Simulation summary

1. thermal ALD of Rh on Rh(211) from Rh(CH2CHCH2)3, then O3, then H2, doses: 10 Pa for 2 s then 100 Pa for 10 s then 100 Pa for 10 s, with 5 s purges: a mean-field microkinetic model on optB88-vdW//rev-vdW-DF2 (worse than guessing on published processes) (remark: this model missed its lab check; every site acts as a step edge in the model; the precursor already loosens a ligand as it lands; the model has no sink for the precursor's carbon, so any that stays limits growth; self-limited growth; the cycles swing, perhaps falsely, and their mean is taken) net Rh growth per cycle (200 °C) 2.3 atoms/nm²
2. thermal RhSi ALD on MnP-structured RhSi(011) (Si termination, b < a < c) with Rh(acac)3 as the first precursor and SiH4 as the second, doses: 10 Pa for 2 s then 100 Pa for 10 s, with 5 s purges, acac: acetylacetonate: a mean-field microkinetic model on optB88-vdW//rev-vdW-DF2 (worse than guessing on published processes) (remark: this model missed its lab check; growth from the precursor alone may be false; the model has no sink for the precursor's carbon, so any that stays limits growth; no growth of RhSi, with solid SiO2 favoured; that may be false, as this functional puts deposition too far uphill; not yet steady) net Rh growth per cycle (300 °C) 0.0063 atoms/nm², net Si growth per cycle (300 °C) 0.0084 atoms/nm², net Rh growth per cycle (400 °C) 0.00 atoms/nm², net Si growth per cycle (400 °C) 0.00 atoms/nm²